- W2IrCo [Pmmm]: r²SCAN phonon-limited resistivity at 300 K 10.1 μΩ cm
- MgAgCu2 [I-4m2]: GGA-PBEsol (remark: without LO-TO splitting) top optical phonon 287 cm-1
- MoAu8 [I4/mmm]: r²SCAN density of states within about 0.2 eV of the Fermi level 0.442 states/eV per atom, spin polarisation near the Fermi level 2.67 %, largest spin moment on one atom 2.837 μB
- TiGeO4 [Cmmm], +1.5% uniaxial strain along [001], other dimensions held: DSH calculated smallest direct gap 3.648 eV